Sr5(BO3)3F [Pnma]; DFT (r2SCAN) (remark: without LO-TO splitting); top zone-centre optical mode: 1327 cm-1